First-principles data

At the r2SCAN+rVV10 level, Au2 Co1 Mo2 Te5 (P21/m) shows a maximum magnetic moment on an individual atom of 2.13 Bohr magnetons and an energetic preference for ferromagnetism over the lowest-lying alternative ordering of 71 meV per magnetic atom.
According to r2SCAN+rVV10, Cr1 Ir2 O6 (Pnnm) has a maximum magnetic moment on an individual atom of 2.11 Bohr magnetons, a μ_0M_s of 0.00 T, a magnitude of the spin polarization at the Fermi level of 0.00 % and an energetic preference for ferromagnetism over the lowest-lying alternative ordering of -95.9 meV per magnetic atom.
According to r2SCAN+rVV10, FeGa3O6 (C2/c) has a maximum magnetic moment on an individual atom of 3.92 Bohr magnetons, a μ_0M_s of 0.00 T and an energetic preference for ferromagnetism over the lowest-lying alternative ordering of -8 meV per magnetic atom.
At the r2SCAN+rVV10 level, Cr1 In1 Mn2 S6 (C2/c) (remark: the magnetic order is undecided) shows a maximum magnetic moment on an individual atom of 4.01 Bohr magnetons, a μ_0M_s of 0.65 T, a magnitude of the spin polarization at the Fermi level of 100 % and an energetic preference for ferromagnetism over the lowest-lying alternative ordering of 1.4 meV per magnetic atom.
At the r2SCAN meta-GGA level, Fe1 Mn2 V3 (P-3m1) shows a maximum magnetic moment on an individual atom of 2.86 Bohr magnetons, a μ_0M_s of 0.18 T and a magnitude of the spin polarization at the Fermi level of 11 %.
At the r2SCAN+rVV10 level, As1 Sc1 Se2 V1 (P1) (remark: the magnetic order is undecided) shows a maximum magnetic moment on an individual atom of 2.17 Bohr magnetons, a μ_0M_s of 0.04 T, a magnitude of the spin polarization at the Fermi level of 20 % and an energetic preference for ferromagnetism over the lowest-lying alternative ordering of -67 meV per magnetic atom.
At the r2SCAN+U level, Mn2 Mo1 O6 (Pbcn) shows a maximum magnetic moment on an individual atom of 4.05 Bohr magnetons, a μ_0M_s of 0.98 T and an energetic preference for ferromagnetism over the lowest-lying alternative ordering of 3 meV per magnetic atom.
At the r2SCAN+U level, dititanium trioxide (C2) shows a maximum magnetic moment on an individual atom of 0.65 Bohr magnetons, a μ_0M_s of 0.00 T and an energetic preference for ferromagnetism over the lowest-lying alternative ordering of -10.7 meV per magnetic atom.
At the r2SCAN+U level, Al1 H2 Ni1 O4 (Pmc21) (remark: the magnetic order is undecided) shows a maximum magnetic moment on an individual atom of 1.00 Bohr magnetons, a μ_0M_s of 0.00 T and an energetic preference for ferromagnetism over the lowest-lying alternative ordering of -1 meV per magnetic atom.
At the r2SCAN meta-GGA level, Fe9 S8 (Fm-3m) shows a maximum magnetic moment on an individual atom of 3.42 Bohr magnetons, a μ_0M_s of 0.00 T and a magnitude of the spin polarization at the Fermi level of 0.00 %.
At the r2SCAN meta-GGA level, K5 Mo4 Nb4 O24 Sr3 (C2) (remark: the magnetic order is undecided) shows a maximum magnetic moment on an individual atom of 0.67 Bohr magnetons, a μ_0M_s of 0.03 T and a magnitude of the spin polarization at the Fermi level of 2 %.
At the r2SCAN meta-GGA level, W1 Zr1 (P321) (remark: the magnetic order is undecided) shows a maximum magnetic moment on an individual atom of 0.48 Bohr magnetons, a μ_0M_s of 0.00 T, a magnitude of the spin polarization at the Fermi level of 0.00 % and an energetic preference for ferromagnetism over the lowest-lying alternative ordering of -2 meV per magnetic atom.